With HSE06, we obtain for InGaPSb (Pmm2) a lowest optical phonon at the zone centre (negative if imaginary) of 36.08 cm⁻¹.

Calculations on Br₂ILa (No. 166) with LDA yield a lowest optical phonon at the zone centre (negative if imaginary) of 38.24 cm⁻¹.

Calculations on Ge₂LaNi₂Ti (No. 164) with PBEsol yield a lowest optical phonon at the zone centre (negative if imaginary) of 110.9 cm⁻¹, a resistivity from phonons at 300 K (in the basal plane) of 40.49 μΩ cm, a resistivity from phonons at 300 K (along c) of 40.09 μΩ cm, an electron-phonon coupling constant λ of 0.351 and an electrons' mean free path at 300 K of 4.465 nm.

Calculations on BiGaSO6 (P312) with r²SCAN yield a lowest optical phonon at the zone centre (negative if imaginary) of 79.12 cm⁻¹, a mean electronic relative permittivity of 4.742, a long-wavelength refractive index (mean over directions) of 2.178 and a birefringence (extraordinary less ordinary index) of 0.059.

With HSE06, we obtain for orthorhombic GePt a lowest optical phonon at the zone centre (negative if imaginary) of 45.98 cm⁻¹.

With PBEsol, we obtain for BaBr₅SbSr₃ (No. 44) a lowest optical phonon at the zone centre (negative if imaginary) of 34.83 cm⁻¹, a mean electronic relative permittivity of 4.425 and a long-wavelength refractive index (mean over directions) of 2.103.

Calculations on CaF₆Ge (No. 225) with SevenNet-l3i5+D3(BJ) (machine-learned potential) yield a lowest optical phonon at the zone centre (negative if imaginary) of -48.60 cm⁻¹.

Calculations on W2TaSi6 (Fmmm) with PBEsol yield a lowest optical phonon at the zone centre (negative if imaginary) of 128.7 cm⁻¹, an electron-phonon coupling constant λ of 0.217 and an electrons' mean free path at 300 K of 12.87 nm.

With optB88-vdW, we obtain for O₂Sr (No. 71) a lowest optical phonon at the zone centre (negative if imaginary) of 189.5 cm⁻¹.

With PET-OMat-S (machine-learned potential), we obtain for Sc3Ru2Zn (P4/mmm) a lowest optical phonon at the zone centre (negative if imaginary) of 90.50 cm⁻¹.

With r²SCAN, we obtain for AlGaS₈W₂ (No. 8) (strained +2.25% in shear between [010] and [100]) a lowest optical phonon at the zone centre (negative if imaginary) of 83.73 cm⁻¹.

With SevenNet-l3i5+D3(BJ) (machine-learned potential), we obtain for BaF₆Ti (No. 67) (lattice fixed to that of BaZrF₆) a lowest optical phonon at the zone centre (negative if imaginary) of -193.8 cm⁻¹.

With MACE-MPA-0 (machine-learned potential), we obtain for BaTa2O6 (P4/mmm) a lowest optical phonon at the zone centre (negative if imaginary) of 51.04 cm⁻¹.

With HSE06, we obtain for LuTiN2 (R-3m) (on the lattice of YTiN2) a lowest optical phonon at the zone centre (negative if imaginary) of 149.9 cm⁻¹.

Calculations on Ga₄S₂SeTe (No. 8) (+2% (100) biaxial strain, out-of-plane dimension fixed) with HSE06+D3(BJ) yield a lowest optical phonon at the zone centre (negative if imaginary) of 60.21 cm⁻¹.

With PBEsol, we obtain for Na₃PSe₄ (No. 31) (lattice fixed to that of Ag₃PSe₄) a lowest optical phonon at the zone centre (negative if imaginary) of 13.36 cm⁻¹.